DFT results

La2MgRh4Ge3 (P-4m2) was studied in r2SCAN, where its states at the Fermi level per eV per atom of its element (La 5d) equals 0.92, its states at the Fermi level per eV per atom of its element (La 4f) equals 0.11, its states at the Fermi level per eV per atom of its element (Rh 4d) equals 0.53, its states at the Fermi level per eV per atom of its element (Ge 4s) equals 0.056 and its states at the Fermi level per eV per atom of its element (Ge 4p) equals 0.59.
La2RhSi3 (Fmmm) was studied in r2SCAN, where its states at the Fermi level per eV per atom of its element (La 5d) equals 0.35, its states at the Fermi level per eV per atom of its element (La 4f) equals 0.033, its states at the Fermi level per eV per atom of its element (Rh 4d) equals 0.18 and its states at the Fermi level per eV per atom of its element (Si 3p) equals 0.13.
Fe<sub>7</sub>Co<sub>2</sub> (#164) was studied in r2SCAN, where its states at the Fermi level per eV per atom of its element (Fe 3d) equals 0.28 and its states at the Fermi level per eV per atom of its element (Co 3d) equals 0.21.
Y<sub>2</sub>Ag<sub>2</sub>Al (#71) was studied in r2SCAN, where its states at the Fermi level per eV per atom of its element (Y 4d) equals 1.14, its states at the Fermi level per eV per atom of its element (Ag 4d) equals 0.055 and its states at the Fermi level per eV per atom of its element (Al 3p) equals 0.45.
SrCa6Sn3N2 (Cmmm) was studied in r2SCAN, where its states at the Fermi level per eV per atom of its element (Sr 4d) equals 0.042, its states at the Fermi level per eV per atom of its element (Ca 3d) equals 0.069, its states at the Fermi level per eV per atom of its element (Sn 5s) equals 0.036, its states at the Fermi level per eV per atom of its element (Sn 5p) equals 0.24 and its states at the Fermi level per eV per atom of its element (N 2p) equals 0.030.
BaLaIn (P4/nmm) was studied in r2SCAN, where its states at the Fermi level per eV per atom of its element (Ba 5d) equals 0.29, its states at the Fermi level per eV per atom of its element (La 5d) equals 0.69, its states at the Fermi level per eV per atom of its element (La 4f) equals 0.057, its states at the Fermi level per eV per atom of its element (In 5s) equals 0.009 and its states at the Fermi level per eV per atom of its element (In 5p) equals 0.38.
Within r2SCAN, Ti<sub>2</sub>MnRh<sub>2</sub>CuAl<sub>2</sub> (#115) is found to have a states at the Fermi level per eV per atom of its element (Ti 3d) of 0.37, a states at the Fermi level per eV per atom of its element (Mn 3d) of 0.41, a states at the Fermi level per eV per atom of its element (Rh 4d) of 0.25, a states at the Fermi level per eV per atom of its element (Cu 3d) of 0.14 and a states at the Fermi level per eV per atom of its element (Al 3p) of 0.19.
ordered Ba<sub>0.5</sub>Sr<sub>0.5</sub>Ni<sub>2</sub>Ge (#187) was studied in r2SCAN, where its states at the Fermi level per eV per atom of its element (Ba 5d) equals 0.54, its states at the Fermi level per eV per atom of its element (Sr 4d) equals 0.31, its states at the Fermi level per eV per atom of its element (Ni 3d) equals 0.67, its states at the Fermi level per eV per atom of its element (Ge 4s) equals 0.024 and its states at the Fermi level per eV per atom of its element (Ge 4p) equals 0.44.
V3ICl7 (P3m1) was studied in r²SCAN+U+rVV10, where its states at the Fermi level per eV per atom of its element (V 3d) equals 0.93, its states at the Fermi level per eV per atom of its element (I 5p) equals 0.004 and its states at the Fermi level per eV per atom of its element (Cl 3p) equals 0.076.
Within r2SCAN, LaRu<sub>2</sub>PdGa<sub>4</sub> (#166) is found to have a states at the Fermi level per eV per atom of its element (La 5d) of 0.75, a states at the Fermi level per eV per atom of its element (La 4f) of 0.11, a states at the Fermi level per eV per atom of its element (Ru 4d) of 0.92, a states at the Fermi level per eV per atom of its element (Pd 4d) of 0.20, a states at the Fermi level per eV per atom of its element (Ga 4s) of 0.027 and a states at the Fermi level per eV per atom of its element (Ga 4p) of 0.27.
Within r2SCAN, CaRh<sub>3</sub>SnGe (#187) is found to have a states at the Fermi level per eV per atom of its element (Ca 3d) of 0.12, a states at the Fermi level per eV per atom of its element (Rh 4d) of 0.46, a states at the Fermi level per eV per atom of its element (Sn 5s) of 0.033, a states at the Fermi level per eV per atom of its element (Sn 5p) of 0.29, a states at the Fermi level per eV per atom of its element (Ge 4s) of 0.038 and a states at the Fermi level per eV per atom of its element (Ge 4p) of 0.29.
LiMgTl (P63/mmc) was studied in r2SCAN, where its states at the Fermi level per eV per atom of its element (Tl 6s) equals 0.056 and its states at the Fermi level per eV per atom of its element (Tl 6p) equals 0.70.
Within r2SCAN, MnAuSe<sub>2</sub> (#166) is found to have a states at the Fermi level per eV per atom of its element (Mn 3d) of 0.28, a states at the Fermi level per eV per atom of its element (Au 5d) of 0.069 and a states at the Fermi level per eV per atom of its element (Se 4p) of 0.32.
Within r2SCAN, Sc<sub>2</sub>FeCo<sub>5</sub>B<sub>2</sub> (#127) is found to have a states at the Fermi level per eV per atom of its element (Sc 3d) of 0.17, a states at the Fermi level per eV per atom of its element (Fe 3d) of 0.058, a states at the Fermi level per eV per atom of its element (Co 3d) of 0.19 and a states at the Fermi level per eV per atom of its element (B 2p) of 0.092.
Ti2Mo3Si4 (Pnma) was studied in r2SCAN, where its states at the Fermi level per eV per atom of its element (Ti 3d) equals 1.06, its states at the Fermi level per eV per atom of its element (Mo 4d) equals 0.82 and its states at the Fermi level per eV per atom of its element (Si 3p) equals 0.10.
Hf<sub>3</sub>NbC<sub>2</sub>As<sub>2</sub> (#156) was studied in r2SCAN, where its states at the Fermi level per eV per atom of its element (Hf 5d) equals 0.55, its states at the Fermi level per eV per atom of its element (Nb 4d) equals 1.02, its states at the Fermi level per eV per atom of its element (C 2p) equals 0.091, its states at the Fermi level per eV per atom of its element (As 4s) equals 0.015 and its states at the Fermi level per eV per atom of its element (As 4p) equals 0.23.